ZnAgPd2 [P4/mmm, #123], substitutional Ga on the Zn site (GaZn), with 25% gallium
functional: r2SCAN
density of states within about 0.4 eV of the Fermi energy: 0.250 states/eV per atom

SnSSe [R3m, #160], neutral Se monovacancy (VSe) (site 1 of 2), 24-atom simulation cell, with respect to the elemental phases
functional: LDA
E_f: 1.24 eV

Sb2SeTe2 [P2/m, #10], two-dimensional (2D) nanosheet, 1-layer slab
functional: rVV10
EA: 4.82 eV

Ni3Ti2Si4 [P21/c, #14], substitutional Hf on the Ti site (HfTi), 1 in every 8 substituted
functional: HSE06
density of states within about 0.4 eV of the Fermi energy: 0.310 states/eV per atom